{"formula": "ordered Ba0.4Sr0.4Ca0.2", "sg": "Immm", "xc": "DFT (r2SCAN)", "heat of formation [eV atom⁻¹]": 0.0}
{"formula": "V3Ba2F12", "sg": "P-1", "xc": "r2SCAN+U", "me* (2° from [1−11]) [m0]": 12}
{"formula": "Zn9Ni6YCa2", "sg": "P6/mmm", "xc": "DFT (r2SCAN)", "Re(ε) at 633 nm": -5.5, "imaginary part of the dielectric function at 633 nm": 16}
{"formula": "HgCu2GeSe2S2", "sg": "Fmm2", "xc": "DFT (r2SCAN)", "mean Bader charge on copper atoms [e]": 0.49, "mean Bader charge on mercury atoms [e]": 0.50, "mean Bader charge on germanium atoms [e]": 1.15, "mean Bader charge on selenium atoms [e]": -0.56, "mean Bader charge on sulfur atoms [e]": -0.76}
{"formula": "GaMn6MgGe5", "sg": "Cm", "xc": "DFT (r2SCAN)", "bulk elastic modulus [GPa]": 78}
{"formula": "Pt4Hf3Sc", "sg": "Pm", "xc": "DFT (r2SCAN)", "DOS(EF) [per eV per atom]": 0.74}
{"formula": "BiSrCsBr6", "sg": "P312", "xc": "r2SCAN+rVV10", "closest Bi–Br contact distance [angstrom]": 2.87, "closest Sr–Br contact distance [angstrom]": 3.04, "closest Cs–Br contact distance [angstrom]": 3.56}
{"formula": "MgC20N2F28", "sg": "P-1", "xc": "r2SCAN+rVV10", "ΔE_hull [meV per atom]": 309, "energy of cohesion [eV atom⁻¹]": 4.95, "mass per unit volume [g/cm3]": 2.39}
{"formula": "MoWNb3", "sg": "C2/m", "xc": "DFT (r2SCAN)", "R at λ = 450 nm [%]": 58, "R at λ = 550 nm [%]": 58, "R at λ = 633 nm [%]": 60, "R at λ = 650 nm [%]": 61}
{"formula": "Sn2InPtBa", "sg": "Imm2", "xc": "DFT (r2SCAN)", "remark": "metallic, and in good metals electrons carry most of the heat", "electronic thermal conductivity from the Wiedemann–Franz law at 300 K [W/(m·K)]": 22, "bulk modulus divided by modulus of rigidity": 2.48, "longitudinal sound velocity vL [km s⁻¹]": 3.44, "shear wave velocity [km s⁻¹]": 1.76, "average sound velocity [km s⁻¹]": 1.98, "characteristic Debye temperature Θ [K]": 196, "amorphous limit of the lattice thermal conductivity [W/(m·K)]": 0.43}
{"formula": "Ni4Mn", "sg": "Immm", "xc": "DFT (r2SCAN)", "absorption cross section per particle volume (C_abs/V) for a small sphere immersed in water, 400 to 700 nm [μm²/μm³]": 14, "absorption cross section per particle volume (C_abs/V) for a small sphere immersed in water, 700 to 1350 nm [μm²/μm³]": 4.2}
{"formula": "AuPd5Y6", "sg": "Immm", "xc": "DFT (r2SCAN)", "cell volume per atom [Å^3/atom]": 22}